Within optB88-vdW//rev-vdW-DF2, *RhH(PF3)2 + *H → *Rh(PF3)2 + *H2 on Rh(111) (remark: this method puts whole depositions too far uphill; a bond is so stretched that an adsorbate may be little more than its pieces; a ligand is bound by another atom than usual) is found to have a reaction energy relative to isolated adsorbed species, without coadsorbate interactions of 0.59 eV.

The reaction Cl* + H* → HCl(g) (recombinative desorption) at the two atoms of one dimer (Si-Cl and Si-H) on Si(001)-(2×1) with H on the surrounding sites and one subsurface C atom right under the reaction site (periodic surface cell, 2.36 nm²) was studied in HSE06-D3(BJ)//r²SCAN+rVV10 with a ωB97M-V cluster correction (remark: not checked against measurements), where its reaction energy ΔE_r to the isolated products equals 3.24 eV, its reaction energy to the adsorbed products, before desorption equals 3.01 eV and its desorption energy of the volatile product equals 0.23 eV.

Within optB88-vdW//r²SCAN+rVV10, the reaction MoO2Cl2 → MoO2Cl* + Cl* at a full inhibitor layer of butylphosphonic acid (bound by BuPO3H2 + OH* → PC4H10O3* + H2O; 3.3 per nm²) on OH-terminated amorphous HfO2 (6.7 OH nm⁻²) (simulation cell cross-section 1.19 nm²) (remark: not checked against measurements; one patch of a glass that a learned potential made) is found to have a reaction energy from the separated reactants to the adsorbed products of -0.77 eV.

Within r²SCAN+rVV10//rev-vdW-DF2, the reaction Ti(N(CH3)2)(Cp)* → Ti(Cp)* + N(CH3)2* on Si-terminated C49-TiSi2(021) (axes a < c < b) (remark: this method puts whole depositions too far uphill) is found to have a reaction energy relative to isolated adsorbed species, without coadsorbate interactions of -0.88 eV.

the reaction cyclo[CH2CH2CHCHCH]* → CpH* + H* on Al-terminated γ-TiAl(110) was studied in rev-vdW-DF2 (remark: not checked against measurements), where its reaction energy relative to isolated adsorbed species, without coadsorbate interactions equals 0.00 eV.

Within rev-vdW-DF2, conversion of the ring species cyclo[CH2CH2CH2CH2CH2CH]* to cyclo[CH2CH2CH2CH2CHCH]* with release of H* onto N/Ti-terminated TiN(100) (remark: not checked against measurements) is found to have a reaction energy relative to isolated adsorbed species, without coadsorbate interactions of 0.63 eV.

Within HSE06-D3(BJ)//r²SCAN+rVV10, the reaction [C2H3O2]* + Ru(tmm)(CO)3 → [C2H3O2]Ru(tmm)(CO)2* + CO (Ru(tmm)(CO)3 = tricarbonyl(trimethylenemethane)ruthenium) at a full inhibitor layer of acetic acid (bound by AcOH + OH* → C2H3O2* + H2O; 5.7 per nm²), less one molecule per cell, on wurtzite CoO(0001) with 5.7 bridging OH per nm² (a model of cobalt's native oxide) (1.40 nm² cell) (remark: not checked against measurements) is found to have a reaction energy from the separated reactants to the adsorbed products of 1.34 eV and an overall reaction energy, separated reactants to separated products of 1.65 eV.

The reaction Si-O + H2 → Si-H + H-O of one molecule with one Si-O bond in amorphous fluorinated silicon oxide (SiOF) with 7 at.% fluorine (simulation cell Si36F8O68) (at one Si–O–Si linkage of 123°, 1.63 Å breaking bond selected for a low-energy final state, target Si bonded to 4 O, leaving O to 2 Si) was studied in PBE0-D3(BJ) on r²SCAN+rVV10 geometries (remark: the same calculation in r2SCAN+rVV10 missed its lab check on reaction energies; the glass is a bond-switching model), where its reaction energy relative to the gas-phase molecule and the pristine glass (negative = exothermic) equals 0.68 eV.